Formula	Space group	Case	Method	Result
monoclinic Sn2SiC	Cm, monoclinic	-	r2SCAN meta-GGA	electronic DOS in a window of about ±0.4 eV centered on the Fermi energy 0.124 states/eV per atom; max. Γ phonon freq. (computed cell) 544.5 cm⁻¹
SnGeO4	I-4m2	-2.4% biaxial strain in the (001) plane, other dimensions held	HSE06 hybrid DFT	calculated smallest direct gap 4.305 eV